According to PBEsol, a slab cut parallel to the (100) plane of K₂CdGeSe₄ (with a thickness of about 8 Å, orientation given in the ordered crystal's own axes) has a CBM depth below vacuum of 3.91 eV.

According to TM, a free-standing 2D crystal of Hf₃Se₄Te₂ (C2/m, monoclinic) (1-layer) has a CBM depth below vacuum of 4.82 eV.

According to HSE06, the (0001) face of beryllium monoxide (P6₃/m, hexagonal) (4.1-Å-thick slab) has a CBM depth below vacuum of 1.35 eV. Measurements on BeO (P63mc) find an electron affinity of 1.5 eV.

According to PBEsol, the (1 0 0) face of barium chromate(VI) (Cmcm, orthorhombic) (7.7-Å-thick slab) has a CBM depth below vacuum of 4.38 eV.

According to LDA, a sheet of Sb2Te5 (C2/m) (2 layers) has a CBM depth below vacuum of 4.68 eV.

According to LDA, the (11-20) surface of InGa2B2P5 (R3m) (3.6 Å film) has a CBM depth below vacuum of 4.18 eV.

According to HSE06+D3, a free-standing 2D crystal of Hf₂ZrS₄Te₂ (C2/m, monoclinic) (1-layer) has a CBM depth below vacuum of 4.79 eV.

According to HSE06+D3(BJ), a free-standing 2D crystal of HfZr₂S₃Te₃ (P1, triclinic) (2-layer-thick film) (remark: doubtful) has a CBM depth below vacuum of 4.91 eV.

According to PBEsol, the (10-11) face of YBiO₃ (R-3, rhombohedral) (9.8-Å-thick slab) has a CBM depth below vacuum of 3.00 eV.

At the PBEsol level, the (1 0 0) face of SnPtO₄ (Cmmm, orthorhombic) (6.5-Å-thick slab) shows a CBM depth below vacuum of 6.25 eV.

At the HSE06 level, the (11-20) face of barium fluosilicate (R-3m, rhombohedral) (7.2-Å-thick slab) shows a CBM depth below vacuum of 1.24 eV.

According to r2SCAN, the (1 0 0) face of Be₂SnGeP₄ (I-4, tetragonal) (5.3-Å-thick slab) (remark: doubtful: the cells may differ in a second way, such as a distortion that only some of them made, so their differences needn't come from the stated change) has a CBM depth below vacuum of 4.57 eV.

According to r2SCAN, the (11-20) face of KIrS₂ (P-3m1, trigonal) (11.0-Å-thick slab) has a CBM depth below vacuum of 2.84 eV.

At the LDA level, a free-standing 2D crystal of SnPt₃S₈ (P2/m, monoclinic) (1-layer) shows a CBM depth below vacuum of 4.99 eV.

At the HSEsol level, the (10-10) surface of CaAgBi (P63mc) (8.3 Å film) shows a CBM depth below vacuum of 3.98 eV.

According to r2SCAN, the (0 1 0) face of Sc₂GaAlN₄ (C2/m, monoclinic) (7.7-Å-thick slab) has a CBM depth below vacuum of 2.73 eV.